Simulation summary

Crystal	Symmetry	Theory	Result
ordered Cs₀.₇₅K₀.₂₅Br	Cmmm	r2SCAN+rVV10	dNN(K–Br) 3.39 angstrom; dNN(Cs–Br) 3.54 angstrom
MgPd3Ga2	P4/mmm	r²SCAN	number of electrons in occupied 4d states per Pd atom 9.4; DOS-weighted average of E − EF over occupied Pd 4d states -3.60 eV; number of electrons in occupied 4s states per Ga atom 1.1; DOS-weighted average of E − EF over occupied Ga 4s states -7.58 eV; number of electrons in occupied 4p states per Ga atom 2.2; DOS-weighted average of E − EF over occupied Ga 4p states -4.18 eV
Sn₆Ag₃Ba₂	P6̄2m	r²SCAN	mean atoms-in-molecules (AIM) basin volume for Ba 28.7 Å³; mean atoms-in-molecules (AIM) basin volume for Ag 25.1 Å³; mean atoms-in-molecules (AIM) basin volume for Sn 30.0 Å³
SnGa₅Mg₅	P6̄m2	r²SCAN	unscreened Drude ħω_p 4.68 eV; minimum unscreened plasma energy over polarizations 4.04 eV; lowest bulk plasmon energy 13.17 eV; −Re(ε)/Im(ε) at a wavelength of 633 nm 1.0; solar absorptance of an opaque sample 21 %; T_lum (film thickness 10 nm) 11 %
MnPt5	P4/mmm	r²SCAN	plasma energy ħω_p 4.83 eV; root-mean-square Fermi velocity 3.42 ×10⁵ m/s; ρ·λ 9.14 ×10⁻¹⁶ Ω m²; minimum plasma frequency 2.83 eV; Drude plasma energy (maximum over directions) 5.56 eV; resistivity × MFP along the best axis 7.30 ×10⁻¹⁶ Ω m²
La2InGa4Al3	P-4m2	r²SCAN	C11 80.7 GPa; C12 55.4 GPa; C13 64.6 GPa; C33 106 GPa; C44 42.6 GPa; C66 31.5 GPa
Y2MgCrO6	P-1	r2SCAN+U	me* 3.80 m₀
AgPd₂Y₂	P4/mbm	r²SCAN	main component Vzz of the EFG tensor at Ag 9.92 ×10²¹ V/m²; asymmetry parameter of the electric field gradient at Ag 0.00
Ga₄RhRu₂Y	R3̄m	r²SCAN	imaginary part of the dielectric constant due to interband transitions at 3 eV 14; imaginary part of the dielectric constant due to interband transitions at 5 eV 7.3
ZnCoSc₄	C2/c	r²SCAN	ρ × λ (worst axis) 40.9 ×10⁻¹⁶ Ω m²
Pt₃IrSi₄	Pm	r²SCAN	C11 343 GPa; C12 154 GPa; C13 123 GPa; C22 285 GPa; C23 165 GPa; C33 338 GPa
Ga₂V₈P	C2/m	r²SCAN	mean atoms-in-molecules (AIM) basin volume for V 12.0 Å³; mean atoms-in-molecules (AIM) basin volume for Ga 16.2 Å³; mean atoms-in-molecules (AIM) basin volume for P 17.4 Å³
BiPtPd₂	P4/mmm	r²SCAN	D(EF) 0.87 per eV per atom
Zn₃Pt₄Ti₂	C2/m	r²SCAN	unscreened Drude ħω_p 3.33 eV; minimum unscreened plasma energy over polarizations 2.41 eV; lowest bulk plasmon energy 13.04 eV; solar absorptance of an opaque sample 44 %; T_lum (film thickness 10 nm) 18 %; hyperbolic bandwidth 0.00 eV
WV₂Se₆	C2/m	r2SCAN+rVV10	main component Vzz of the EFG tensor at V -4.51 ×10²¹ V/m²; asymmetry parameter of the electric field gradient at V 0.24; unsigned quadrupole coupling constant (QCC) of V 5.68 MHz; highest V NQR frequency 1.21 MHz; main component Vzz of the EFG tensor at W -21.8 ×10²¹ V/m²; asymmetry parameter of the electric field gradient at W 0.42
Pd₄NiCo	Cmmm	r²SCAN	hyperbolic bandwidth 0.00 eV; average imaginary part of the interband relative permittivity (800–2500 nm) 44